crystal; case; method; remark; isotropic ¹H hyperfine coupling [MHz]; principal ¹H hyperfine value (smallest in size) [MHz]; principal ¹H hyperfine value (middle in size) [MHz]; principal ¹H hyperfine value (largest in size) [MHz]
melt-quenched amorphous InGaZnO4 (quench rate 3 K/ps); "H atom (neighbours In at 1.77 Å (which has 5 O); nearest O at 2.44 and 2.62 Å) at an O vacancy holding one H (charge 0; as H on metal; the missing O was bonded to 1 In, 1 Ga and 2 Zn; nearest metals Ga at 1.8 Å, Zn at 2.1 Å, In at 2.4 Å, Zn at 2.5 Å and Ga at 3.5 Å)"; LAK on r2SCAN geometries; "not checked against measurements; a learned potential made the glass; it may ionize in a larger cell; this form is never the stable one in HSE06"; 69.7; 66.3; 66.8; 75.8
amorphous Ga-Zn oxide (Ga:Zn = 5:1); "H atom (neighbours Ga at 1.71 Å (which has 4 O), Ga at 1.84 Å (3 O); nearest O at 2.47 and 2.60 Å) at an O vacancy holding one H (charge 0; as H on metal; the missing O was bonded to 3 Ga; nearest metals Ga at 1.7 Å, Ga at 1.9 Å, Ga at 2.1 Å, Ga at 3.4 Å and Ga at 3.5 Å)"; HSE06 on r2SCAN geometries; "not checked against measurements; a learned potential made the glass; it may ionize in a larger cell; this form is never the stable one in HSE06"; 147; 135; 137; 171